PBEsol + Landauer transport predicts that Ti in bcc Mo (at the Σ13 (431)[-111] STGB) (substituting for Mo, 0.99 solute atoms per nm²) (remark: the same calculation in r2SCAN missed its lab check on pure metals' clean boundaries; the solute hardly binds there; the solute's site lies off the boundary plane; may not be converged) has a solute contribution to the specific grain boundary resistance of 0.015 fΩ m², an area-specific resistance of 0.786 fΩ m², an average probability of electron reflection of 49.1 % and a conductance per area from the Landauer formula of 0.6246 ×10¹⁵ S/m².

LAK + Landauer transport gives Cu at the (11-23)[1-100] symmetric tilt grain boundary in hcp Ru (substituting for Ru, 3.63 solute atoms per nm²) (remark: the same calculation in r2SCAN missed its lab check on pure metals' clean boundaries; may not be converged) a solute contribution to the specific grain boundary resistance of -0.014 fΩ m², an area-specific resistance of 0.643 fΩ m², an average probability of electron reflection of 52.9 % and a conductance per area from the Landauer formula of 0.8228 ×10¹⁵ S/m².